Q: What does PBEsol+DMFT give for substitutional Fe on the Mn site in Sc₂TiMnSi₂ (P4̄m2) (site fraction 1/4)?
A: The largest paramagnetic-state d-shell local moment at long times is 1.894 μB and the max. instantaneous d moment is 2.654 μB.

Task: estimate the PBEsol+DMFT result for the (101̄0) Sr₂RhGa₆ surface (P3̄m1) (thickness t = 5.2 Å).
Answer: largest paramagnetic-state d-shell local moment at long times 0.000 μB, max. instantaneous d moment 1.138 μB and quasi-particle mass in units of the bare band mass 1.007

Q: What does PBEsol+DMFT give for the (001) CaNi₂In₂ surface (C2/m) (thickness t = 9.7 Å)?
A: The largest paramagnetic-state d-shell local moment at long times is 0.081 μB, the max. instantaneous d moment is 0.939 μB and the quasi-particle mass in units of the bare band mass is 1.237.

Task: estimate the PBEsol+DMFT result for TiMnO₄ (I4̄m2).
Answer: largest paramagnetic-state d-shell local moment at long times 2.933 μB and max. instantaneous d moment 3.139 μB

Task: estimate the PBEsol+DMFT result for TiVN (P4/nmm).
Answer: largest paramagnetic-state d-shell local moment at long times 0.164 μB, max. instantaneous d moment 1.855 μB and quasi-particle mass in units of the bare band mass 1.255

Q: What does PBEsol+DMFT give for a neutral vacant Ag site (next to 11 Ag and 1 Cr) in CrAg₈ (I4/mmm) (27-site supercell)?
A: The largest paramagnetic-state d-shell local moment at long times is 4.656 μB and the max. instantaneous d moment is 4.695 μB.

Task: estimate the PBEsol+DMFT result for VBr₂I (Cmcm).
Answer: largest paramagnetic-state d-shell local moment at long times 2.039 μB and max. instantaneous d moment 2.376 μB

Task: estimate the PBEsol+DMFT result for a (100)-oriented film of Y₂Pd₂In (with a thickness of about 8 Å).
Answer: largest paramagnetic-state d-shell local moment at long times 0.011 μB, max. instantaneous d moment 0.772 μB and quasi-particle mass in units of the bare band mass 1.003

Task: estimate the PBEsol+DMFT result for the (100) BaFe₂Se₄ surface (I4/m) (thickness t = 3.8 Å).
Answer: largest paramagnetic-state d-shell local moment at long times 2.541 μB and max. instantaneous d moment 2.806 μB

Task: estimate the PBEsol+DMFT result for substitutional Pd on the Ge site in rutile GeO₂ (site fraction 1/16).
Answer: largest paramagnetic-state d-shell local moment at long times 0.033 μB and max. instantaneous d moment 1.091 μB

Q: What does PBEsol+DMFT give for the (11-20) surface of NiTe (R3m) (10.3 Å film)?
A: The largest paramagnetic-state d-shell local moment at long times is 0.111 μB, the max. instantaneous d moment is 0.998 μB and the quasi-particle mass in units of the bare band mass is 1.350.

Task: estimate the PBEsol+DMFT result for neutral antisite Nb on the As sublattice in AsNbO₄ (P1̄) (36-site supercell).
Answer: largest paramagnetic-state d-shell local moment at long times 1.136 μB and max. instantaneous d moment 1.728 μB

Task: estimate the PBEsol+DMFT result for substitutional Ga on the Mn site in MnN (I4/mmm) (site fraction 1/16).
Answer: largest paramagnetic-state d-shell local moment at long times 3.406 μB and max. instantaneous d moment 3.635 μB

Q: What does PBEsol+DMFT give for substitutional Mn on the Co site in Ir₇Co (Fm3̄m) (site fraction 1/4)?
A: The largest paramagnetic-state d-shell local moment at long times is 2.452 μB and the max. instantaneous d moment is 3.040 μB.

Task: estimate the PBEsol+DMFT result for CrMo2Co5 (Cmmm).
Answer: largest paramagnetic-state d-shell local moment at long times 0.637 μB, max. instantaneous d moment 2.092 μB and quasi-particle mass in units of the bare band mass 1.602

Task: estimate the PBEsol+DMFT result for substitutional Na on the Ca site in CaRhAl₅ (P4/mmm) (site fraction 1/4).
Answer: largest paramagnetic-state d-shell local moment at long times 0.032 μB and max. instantaneous d moment 1.094 μB